DFT results

formula & symmetry & system & method & remark & atomic volume [A^3/atom] \\
\hline
Co$_{9}$Ta$_{2}$W & #160 & under biaxial strain of +1% in the (10$\bar{1}$0) plane & r2SCAN meta-GGA & - & 11.7 \\
Co$_{2}$GeNb$_{2}$Si & #115 & ε_[001] = -2.4%, uniaxial & MS-PBEl & - & 14.7 \\
AsGaIn$_{3}$N$_{3}$ & #156 & - & DFT-LDA & - & 16.4 \\
CuLi$_{7}$ & #65 & - & HSE06 hybrid DFT & doubtful: it relaxed to a cell whose proportions differ from the given one's by over 8% & 18.2 \\
sodium tetrathioarsenate (Na$_{3}$AsS$_{4}$) & #217 & - & PET-MAD-S 1.6 (machine-learned potential) & - & 21.9 \\
HfTaSnSe6 & Cm & - & rev-vdW-DF2 & - & 24.7 \\
BaCaMnO4 & I4mm & - & DFT (PBEsol) & - & 12.9 \\
FeGe$_{3}$Ir$_{4}$Sr$_{2}$ & #115 & ε_[110] = -0.75%, uniaxial & r2SCAN meta-GGA & - & 18.6 \\